{"compound": "Ag₄CuIn₃", "space_group": "P3m1", "system": "neutral silver vacancy defect (VAg) (site 3 of 4), 32-atom cell", "method": "r2SCAN", "average outward relaxation of the first-neighbor shell around the defect [Å]": -0.038}
{"compound": "(100)-oriented Sc₂Cu₂Sn surface", "space_group": "P4/mbm", "system": "10.6 Å film", "method": "r2SCAN+SOC", "E_surf [J m-2]": 1.52}
{"compound": "(100)-oriented LaPdNiGe₂ surface", "space_group": "P4/nmm", "system": "6.3 Å film", "method": "optB88-vdW", "electron work function [eV]": 3.70}
{"compound": "(101̄0)-oriented LuPdAl surface", "space_group": "P6̄2m", "system": "12.4 Å film", "method": "r2SCAN+rVV10", "E_surf [J m-2]": 1.89}
{"compound": "Ga₃AlPAs₃", "space_group": "P3m1", "method": "HISS+SOC", "calculated lowest direct bandgap [eV]": 1.868}
{"compound": "Zn4S3Te", "space_group": "R3m", "system": "neutral Zn vacancy (site 4 of 4), 32-atom cell, from the pure elements", "method": "r2SCAN", "remark": "doubtful", "energy of formation [eV]": 3.28}
{"compound": "Hf₂ZnN", "system": "thin (112̄0)-oriented layer, about 10 Å thick (on the ordered crystal's own axes)", "method": "HSE06", "electron work function [eV]": 3.34}
{"compound": "Pd₉AgSn₂", "space_group": "P4/mmm", "method": "PBEsol+DMFT", "maximum PM-phase persistent d-shell moment [Bohr magnetons]": 0.044, "maximum equal-time d-shell moment [Bohr magnetons]": 0.676}